First-principles data

Calculations on the reaction HfCp(NMe2)3 → C11H22HfN3* + H* (by C-H scission; HfCp(NMe2)3 = (cyclopentadienyl)tris(dimethylamido)hafnium) at a full inhibitor layer of (dimethylamino)trimethylsilane (bound by SiMe3(NMe2) → SiC5H14N* + ½ H2; 1.9 per nm²) on clean Ru(0001) surface (supercell area 1.57 nm², p_gas = 10 Pa) with transition-state theory on rev-vdW-DF2//r2SCAN+rVV10 (remark: not checked against measurements; an unconfirmed saddle; the inhibitors move aside, over an unknown barrier; with estimated vibrations) yield a Arrhenius activation energy of the reaction from the adsorbed state (250 °C) of 0.49 eV, a log10 of the rate constant of the reaction from the adsorbed state in s⁻¹ (250 °C) of 3.6, a log10 of the reverse rate constant in s⁻¹ (250 °C) of 2.7 and a log10 of the reaction probability per collision (250 °C) of -15.8.

With transition-state theory on optB88-vdW//r2SCAN+rVV10, we obtain for the reaction Ru(tmm)(CO)3 → Ru(tmm)(CO)2* + CO* (Ru(tmm)(CO)3 = tricarbonyl(trimethylenemethane)ruthenium) at a full inhibitor layer of 1-hexyne (bound by BuCCH → C6H9* + ½ H2; 6.1 per nm²), less one molecule per cell, on clean Cu(111) surface (supercell area 1.48 nm², p_gas = 10 Pa) (remark: not checked against measurements; from a constrained structure, not a true saddle; the inhibitors move aside, over an unknown barrier; the top may be a constrained point on the way into the layer; with estimated vibrations) a Arrhenius activation energy of the reaction from the adsorbed state (250 °C) of 2.15 eV, a log10 of the rate constant of the reaction from the adsorbed state in s⁻¹ (250 °C) of -8.7, a log10 of the reverse rate constant in s⁻¹ (250 °C) of -0.5 and a log10 of the forward rate per site in s⁻¹, ignoring the reverse reaction (250 °C) of -16.9.

Calculations on the reaction OH* + FC6H4NH2 → C6H5FN* + H2O on amorphous SiO₂ surface bearing 4.1 OH groups per nm² (supercell area 1.45 nm², p_gas = 10 Pa) with transition-state theory on optB88-vdW//r2SCAN+rVV10 (remark: r2SCAN+rVV10 missed its lab check on sticking probabilities; one patch of a glass that a learned potential made; the slab has a lower form) yield a Arrhenius activation energy of the reaction from the adsorbed state (250 °C) of 1.60 eV, a log10 of the rate constant of the reaction from the adsorbed state in s⁻¹ (250 °C) of -2.8, a log10 of the reverse rate constant in s⁻¹ (250 °C) of 3.8 and a log10 of the reaction probability per collision (250 °C) of -9.1.

Calculations on the reaction N-H* + HfCl4 → N-HfCl3* + HCl at a full inhibitor layer of acetic acid (bound by AcOH + NH2* → C2H3O2* + NH3; 4.3 per nm²), less one molecule per cell, on amorphous Si₃N₄ with surface densities of 4.3 NH₂ and 4.3 NH per nm² (supercell area 1.16 nm², p_gas = 10 Pa) with transition-state theory on r2SCAN+rVV10 (remark: not checked against measurements; its edge-sharing tetrahedra may be unusually reactive; one patch of a glass that a learned potential made; the slab has a lower form; with estimated vibrations) yield a Arrhenius activation energy of the reaction from the adsorbed state (250 °C) of 1.57 eV, a log10 of the prefactor of the reaction from the adsorbed state in s⁻¹ (250 °C) of 13.1, a log10 of the rate constant of the reaction from the adsorbed state in s⁻¹ (250 °C) of -2.0, a log10 of the reverse rate constant in s⁻¹ (250 °C) of 12.4 and a log10 of the reaction probability per collision (250 °C) of 0.0.

Calculations on the reaction Hf(NMe2)4 → Hf(NMe2)3* + NMe2* (Hf(NMe2)4 = tetrakis(dimethylamido)hafnium) on bare amorphous HfO2 (1.19 nm² cell, gas at 10 Pa) with transition-state theory on ωB97M-V//r2SCAN+rVV10 (remark: r2SCAN+rVV10 missed its lab check on sticking probabilities; one patch of a glass that a learned potential made; other bonds change too; the adsorbed molecule has a nearly broken bond) yield a Arrhenius activation energy of the reaction from the adsorbed state (250 °C) of 0.37 eV and a log10 of the rate constant of the reaction from the adsorbed state in s⁻¹ (250 °C) of 9.9.

With transition-state theory on r2SCAN+rVV10, we obtain for the reaction OH* + Hacac → acac* + H2O (Hacac = acetylacetone (enol)) on native oxide of tungsten, modeled as amorphous WO₃ with 4.1 OH per nm² (supercell area 1.46 nm², p_gas = 10 Pa) (remark: this method missed its lab check on sticking probabilities; one patch of a glass that a learned potential made; with estimated vibrations) a Arrhenius activation energy of the reaction from the adsorbed state (250 °C) of 1.36 eV, a log10 of the prefactor of the reaction from the adsorbed state in s⁻¹ (250 °C) of 13.0, a log10 of the rate constant of the reaction from the adsorbed state in s⁻¹ (250 °C) of -0.1 and a log10 of the reaction probability per collision (250 °C) of -9.7.

With transition-state theory on optB88-vdW//r2SCAN+rVV10, we obtain for the reaction Ru(tmm)(CO)3 → Ru(tmm)(CO)2* + CO (Ru(tmm)(CO)3 = tricarbonyl(trimethylenemethane)ruthenium) on a-Al₂O₃ with 7.2 F/nm² (supercell area 1.11 nm², p_gas = 10 Pa) (remark: r2SCAN+rVV10 missed its lab check on sticking probabilities; one patch of a glass that a learned potential made; the slab has a lower form) a Arrhenius activation energy of the reaction from the adsorbed state (250 °C) of 1.57 eV, a log10 of the rate constant of the reaction from the adsorbed state in s⁻¹ (250 °C) of -2.2, a log10 of the reverse rate constant in s⁻¹ (250 °C) of 10.8 and a log10 of the reaction probability per collision (250 °C) of -9.3.

With transition-state theory on r2SCAN+rVV10, we obtain for the reaction Hf(NMe2)4 → C8H23HfN4* + H* (by C-H scission; Hf(NMe2)4 = tetrakis(dimethylamido)hafnium) at a full inhibitor layer of benzenethiol (bound by PhSH → C6H5* + S* + ½ H2; 2.0 per nm²), less one molecule per cell, on clean W(110) surface (supercell area 1.48 nm², p_gas = 10 Pa) (remark: not checked against measurements; with estimated vibrations) a Arrhenius activation energy of the reaction from the adsorbed state (250 °C) of 0.48 eV, a log10 of the prefactor of the reaction from the adsorbed state in s⁻¹ (250 °C) of 13.1, a log10 of the rate constant of the reaction from the adsorbed state in s⁻¹ (250 °C) of 8.4, a log10 of the reverse rate constant in s⁻¹ (250 °C) of 2.1 and a log10 of the reaction probability per collision (250 °C) of 0.0.

Calculations on the reaction SiH2Cl2 → SiH2Cl* + Cl* on clean Si₀.₅Ge₀.₅(100)-p(2×2) with buckled dimers (supercell area 1.22 nm², p_gas = 10 Pa) with transition-state theory on HSE06-D3(BJ)//r2SCAN+rVV10 (remark: r2SCAN+rVV10 missed its lab check on sticking probabilities; a lower path may exist; a lower, reacted state exists; one random arrangement of the alloy) yield a Arrhenius activation energy of the reaction from the adsorbed state (250 °C) of 0.14 eV, a log10 of the rate constant of the reaction from the adsorbed state in s⁻¹ (250 °C) of 10.2, a log10 of the reverse rate constant in s⁻¹ (250 °C) of -2.7 and a log10 of the forward rate per site in s⁻¹, ignoring the reverse reaction (250 °C) of 3.8.

Calculations on the reaction MoOCl4 → MoOCl3* + Cl* at a full inhibitor layer of butylphosphonic acid (bound by BuPO3H2 → PC4H10O3* + ½ H2; 5.9 per nm²), less one molecule per cell, on clean Mo(110) surface (supercell area 1.54 nm², p_gas = 10 Pa) with transition-state theory on rev-vdW-DF2//r2SCAN+rVV10 (remark: not checked against measurements; each molecule is taken to wait as the bound ion; from a constrained structure, not a true saddle; the adsorbed precursor is ionized, so this holds only at about one per cell; the inhibitors move aside, over an unknown barrier; the reference layer relaxed to a lower form; the top may be a constrained point on the way into the layer; with estimated vibrations) yield a Arrhenius activation energy of the reaction from the adsorbed state (400 °C) of 1.88 eV, a log10 of the rate constant of the reaction from the adsorbed state in s⁻¹ (400 °C) of -1.9 and a log10 of the forward rate per site in s⁻¹, ignoring the reverse reaction (400 °C) of -1.9.

With transition-state theory on ωB97M-V//r2SCAN+rVV10, we obtain for the reaction C5H13O3Si* + H2O → C5H14O3Si + OH* at a full inhibitor layer of trimethoxy(propyl)silane (bound by Si(nPr)(OMe)3 + H* → SiC5H13O2* + CH4O; 2.0 per nm²) on amorphous TiO2 with 4.1 OH per nm² (1.46 nm² cell, gas at 10 Pa) (remark: r2SCAN+rVV10 missed its lab check on layers' densities and losses; one patch of a glass that a learned potential made; the reference surface relaxed to a lower form; with estimated vibrations) a Arrhenius activation energy of the reaction from the adsorbed state (250 °C) of 1.32 eV, a log10 of the rate constant of the reaction from the adsorbed state in s⁻¹ (250 °C) of 0.0, a log10 of the reverse rate constant in s⁻¹ (250 °C) of 9.8, a Arrhenius activation energy of desorption of the gaseous product (250 °C) of 1.28 eV, a log10 of the rate constant of desorption of the gaseous product in s⁻¹ (250 °C) of 7.1 and a log10 of the reaction probability per collision (250 °C) of -11.4.

With transition-state theory on rev-vdW-DF2//r2SCAN+rVV10, we obtain for the reaction Mo(NtBu)2(NMe2)2 → Mo(NtBu)2(NMe2)* + NMe2* (Mo(NtBu)2(NMe2)2 = bis(tert-butylimido)bis(dimethylamido)molybdenum) at a full inhibitor layer of bis(dimethylamino)dimethylsilane (bound by SiMe2(NMe2)2 → SiC4H12N* + C2H6N*; 1.1 per nm²) on bare (100) face of TiN (supercell area 1.78 nm², p_gas = 10 Pa) (remark: not checked against measurements; with estimated vibrations) a Arrhenius activation energy of the reaction from the adsorbed state (250 °C) of 1.51 eV, a log10 of the rate constant of the reaction from the adsorbed state in s⁻¹ (250 °C) of -5.9 and a log10 of the forward rate per site in s⁻¹, ignoring the reverse reaction (250 °C) of -15.8.

Calculations on the reaction Mo(CO)5* + H2 → Mo(CO)5(H2) (which leaves the surface) on hydroxylated monoclinic ZrO2(-111), with 4.5 bridging OH per nm², carrying the product of Mo(CO)6 → Mo(CO)5* + CO (supercell area 1.33 nm², p_gas = 10 Pa) with transition-state theory on rev-vdW-DF2//r2SCAN+rVV10 (remark: not checked against measurements) yield a Arrhenius activation energy of the reaction from the adsorbed state (250 °C) of 0.94 eV, a log10 of the rate constant of the reaction from the adsorbed state in s⁻¹ (250 °C) of 3.4, a log10 of the reverse rate constant in s⁻¹ (250 °C) of 10.1 and a log10 of the reaction probability per collision (250 °C) of -10.1.

With transition-state theory on rev-vdW-DF2//r2SCAN+rVV10, we obtain for the reaction [C4H9O3P]H* + MoCl5 → [C4H9O3P]MoCl4* + HCl at a full inhibitor layer of butylphosphonic acid (bound by BuPO3H2 + OH* → PC4H10O3* + H2O; 4.7 per nm²) on amorphous Ta₂O₅ surface bearing 4.7 OH groups per nm² (supercell area 1.27 nm², p_gas = 10 Pa) (remark: not checked against measurements; an unconfirmed saddle; one patch of a glass that a learned potential made; the slab has a lower form; with estimated vibrations) a Arrhenius activation energy of the reaction from the adsorbed state (400 °C) of 2.41 eV, a log10 of the rate constant of the reaction from the adsorbed state in s⁻¹ (400 °C) of -5.2 and a log10 of the reaction probability per collision (400 °C) of -18.8.

With transition-state theory on r2SCAN+rVV10, we obtain for the reaction Ru(chd)(CO)3 → Ru(chd)(CO)2* + CO (Ru(chd)(CO)3 = tricarbonyl(1,3-cyclohexadiene)ruthenium) on Cu native-oxide surrogate, Cu₂O(100) with 5.6 bridging OH per square nanometer (supercell area 1.43 nm², p_gas = 10 Pa) (remark: this method missed its lab check on sticking probabilities) a Arrhenius activation energy of the reaction from the adsorbed state (250 °C) of 1.02 eV, a log10 of the prefactor of the reaction from the adsorbed state in s⁻¹ (250 °C) of 12.1, a log10 of the rate constant of the reaction from the adsorbed state in s⁻¹ (250 °C) of 2.3, a log10 of the reverse rate constant in s⁻¹ (250 °C) of 9.0 and a log10 of the reaction probability per collision (250 °C) of -9.4.